DFT results

AlAs in F4̄3m, Zn_Al substitutional defect at a 30° Shockley partial with Al core, Burgers vector 1/6⟨112⟩, line along ⟨110⟩, glide plane (111), core structure: glide set, with its core atoms paired along the line, one defect per 16.1 Å of line by r²SCAN => distance from Zn to its nearest atom (in the bulk, charge -1) 2.45 Å, Löwdin charge of Zn (in the bulk, charge -1) 1.26 e